DFT results

At the r2SCAN molecular dynamics level, the recoil ejection of F from the surface of F-modified Ge(100) (9.4 F atoms/nm² added to the clean p(2×2) buckled-dimer surface) (5.41 eV F recoil perpendicular to and away from the surface, outermost site, 1 F–Ge surface bond, cell area 1.28 nm², 0 K, one run) shows a maximum restoring force F_max on F of 4.04 eV/Å, a fluorine height increase Δh at peak force of 0.44 Å, an exit angle relative to the surface normal as the fluorine breaks free of 8 deg, an in-plane Ek of the F recoil as it escapes the surface of 0.01 eV, an instantaneous kinetic energy of the substrate atoms as the F breaks clear of 0.20 eV and a largest substrate-atom displacement u_max at the instant the emitted F gets clear of 0.45 Å.

At the r2SCAN molecular dynamics level, the recoil ejection of F from the surface of monoclinic ZrO2(-111), initially bare, with O replaced by 2 F at 0.8 per nm² (PKA: F with 2 F–Zr bonds to the surface, depth from topmost atom: 0.18 Å, E_PKA = 8.194 eV, direction: outward normal, cell: 1.33 nm², temperature: 0 K, one trajectory) (remark: the fragment may still share charge with the slab where its flight was stopped) shows a maximum restoring force F_max on F of 2.84 eV/Å, a fluorine height increase Δh at peak force of 0.81 Å, an exit angle relative to the surface normal as the fluorine breaks free of 13 deg, an in-plane Ek of the F recoil as it escapes the surface of 0.11 eV, an instantaneous kinetic energy of the substrate atoms as the F breaks clear of 0.33 eV and a largest substrate-atom displacement u_max at the instant the emitted F gets clear of 0.32 Å.